Computed values

At the DFT-LDA level, Y2GaC (R-3m) shows a heat of formation of -0.40 eV per atom.

At the GGA-PBEsol level, Y4Ga2Al (R-3m) shows a heat of formation of -0.43 eV per atom.

At the DFT-LDA level, IrRh2Pt (I-4m2) shows a heat of formation of 0.00 eV per atom.

At the r²SCAN level, ScLiSSe (R3m) shows a heat of formation of -1.90 eV per atom.

At the WC level, K2AgRhH6 (P-3m1) shows a heat of formation of -0.34 eV per atom.

At the GGA-PBEsol level, ordered GaP0.6Sb0.4 (I-4m2) shows a heat of formation of -0.22 eV per atom.

According to GGA-PBEsol, AuLi2PSe4 (I-42m) has a heat of formation of -0.47 eV per atom.

According to PET-OMAD-S (machine-learned potential), TiTaCu2 (P-6m2) has a heat of formation of 0.17 eV per atom.

According to r²SCAN, Zn3BiI3 (Pm) has a heat of formation of -0.49 eV per atom.

At the r²SCAN level, Na2ScSbS4 (P2/m) shows a heat of formation of -1.40 eV per atom.

According to PET-OMat-S (machine-learned potential), MgSc2C2 (P-3m1) has a heat of formation of -0.16 eV per atom.

At the HSE level, MoW2Co (Ama2) shows a heat of formation of 0.21 eV per atom.

At the GGA-PBEsol level, CoPtNi2N (P4/mmm) (remark: not the ground state) shows a heat of formation of -0.03 eV per atom.

At the AM05 level, Pd4Pt2Ge3 (Amm2) (remark: doubtful: it includes the strain energy of another functional's geometry) shows a heat of formation of -0.50 eV per atom.

According to mBEEF, Ag2SnSeTe2 (Cmc21) has a heat of formation of -0.22 eV per atom.

According to GGA-PBEsol, SrMgZn3 (I-4m2) has a heat of formation of -0.17 eV per atom.

According to r²SCAN, ZnInGaTe2S2 (P1) has a heat of formation of -0.65 eV per atom.

According to RPA@r2SCAN, BiInO2S (P4mm) has a heat of formation of -1.32 eV per atom.

According to BEEF-vdW, HfNb2Ni6Ga3 (Immm) has a heat of formation of -0.42 eV per atom.

At the r²SCAN level, MoSn2 (I4/mcm) shows a heat of formation of 0.07 eV per atom.

At the OFR2 level, Ba4Hf3O10 (I4/mmm) shows a heat of formation of -3.44 eV per atom.

At the revTPSS level, Hf2Al (I4/mmm) shows a heat of formation of -0.26 eV per atom.

According to LAK, BaAgO4 (P-1) (remark: doubtful: it includes the strain energy of another functional's geometry) has a heat of formation of -1.11 eV per atom.

According to GGA-PBEsol, Ni3Co2Cu (P-3m1) has a heat of formation of 0.15 eV per atom.